First-principles data

CsSnSb (P6₃mc, hexagonal), Bi dopant on a Sb site (Bi_Sb), 1/8 substitution; LAK; calculated widest gap near the Fermi level: 0.342 eV; calculated gap between filled and empty levels: 0.342 eV
Co₄PdNi (P6̄m2, hexagonal), (112̄0) slab, thickness t = 6.3 Å; DFT (PBEsol); density of states within about 0.2 eV of the Fermi level: 1.129 states/eV per atom; spin polarisation near the Fermi level: -72.62 %; largest spin moment on one atom: 1.963 μB
La₃YO₆ (Cm, monoclinic); r2SCAN meta-GGA; volume: 15.7 Å³ per atom
MnFeSn4 (I422), (100) surface, 12.9 Å film; DFT-LDA; magnetic moment: 0.59 μB per atom
VIr2Al8 (Immm); DFT (PBEsol); density of states within about 0.4 eV of the Fermi level: 0.234 states/eV per atom
SrGaTaO₅ (C2/c, monoclinic); HSE06 hybrid DFT; formation energy: -2.83 eV per atom
La₃CSb (P6₃/mmc, hexagonal), (101̄0) slab, thickness t = 6.0 Å; HISS; work function: 2.95 eV
YSc₃Al₂N₆ (P3̄m1, trigonal); r²SCAN0; calculated widest gap near the Fermi level: 2.329 eV; calculated gap between filled and empty levels: 2.329 eV
Al7PAs6 (Cm), Ge substituting for As (site 6 of 6), 1 in 18; HSE06 hybrid DFT; calculated widest gap near the Fermi level: 1.689 eV; calculated gap between filled and empty levels: 0.000 eV
4H-AgI (P63mc); HSE06+D3; calculated band gap: 2.64 eV; vs measured: AgI (wurtzite, P63mc): band gap = 2.8 eV (300 K)
Ti₄Fe₅Al (P4/mmm, tetragonal); DFT (PBEsol); volume: 12.2 Å³ per atom
NbAu₂Zn₃ (P4/mmm, tetragonal); PET-OMat-S (machine-learned potential); volume: 16.2 Å³ per atom
AsTeS₂ (P1, triclinic), Ge dopant on an As site (Ge_As) (site 1 of 2), 1/8 substitution; HSE06 hybrid DFT (remark: doubtful: it includes the strain energy of another functional's geometry); substitution energy: 1.28 eV
SrPt₂Zn₄ (P4₂/mnm, tetragonal), neutral Pt vacancy (V_Pt), 28-atom cell, μi = μi(pure element); r²SCAN+SOC (remark: doubtful: it includes the strain energy of another functional's geometry); formation energy: 1.89 eV
Ta₆Te₃S (Amm2, orthorhombic); r²SCAN+D3(BJ); formation energy: -0.39 eV per atom
Fe₄Ni (R3̄m, rhombohedral), (101̄1) slab, thickness t = 4.2 Å; MACE-MPA-0 (machine-learned potential); surface energy: 2.15 J/m²
orthorhombic LaInO₃, As dopant on an O site (As_O) (3-fold site), 1/24 substitution; HSE06 hybrid DFT; calculated gap between filled and empty levels: 1.369 eV; net spin moment of the cell: 1 μB; largest spin moment on one atom: 0.427 μB
ZrTiSb2 (P21), neutral Ti interstitial, 32-atom cell; r²SCAN+SOC; density of states within about 0.4 eV of the Fermi level: 0.582 states/eV per atom
YScFe₂CGe₂ (Cm, monoclinic), (0 1 0) slab, thickness t = 5.8 Å; HSE06 hybrid DFT; density of states within about 0.2 eV of the Fermi level: 0.390 states/eV per atom; spin polarisation near the Fermi level: 16.61 %; largest spin moment on one atom: 2.370 μB
Mn₂Co₄AlGe (R3̄m, rhombohedral); r2SCAN meta-GGA; density of states within about 0.4 eV of the Fermi level: 0.511 states/eV per atom; spin polarisation near the Fermi level: 40.74 %; largest spin moment on one atom: 3.075 μB
MgLaSn₂ (I4̄2m, tetragonal), Y dopant on a La site (Y_La) (12-fold site), 1/8 substitution; r2SCAN meta-GGA; lattice constant a: 8.349 Å; lattice constant c: 12.47 Å; mean distance from the doped site to its 12 nearest neighbours: 3.391 Å; change in volume per atom: -1.096 %
V₄FeGe₃ (C2/c, monoclinic), Co dopant on a Fe site (Co_Fe), 1/4 substitution; r2SCAN meta-GGA; density of states within about 0.4 eV of the Fermi level: 0.715 states/eV per atom; largest spin moment on one atom: 2.774 μB
Mg₂Zn₄In₃GaO₁₂ (Pm, monoclinic); DFT-LDA; volume: 12.1 Å³ per atom
CrAs₂ (Pnn2, orthorhombic); vdW-DF2; calculated gap between filled and empty levels: 0.166 eV